compound  system  method  remark  energy relative to the ferromagnetic start [meV per Cr atom]
NiAs-type CrSb  nonmagnetic calculation  PBE  doubtful: it includes the strain energy of another functional's geometry  542.5